tetragonal SrCu2O2 (I4_1/amd)
functional: GGA-PBEsol
B0: 84 GPa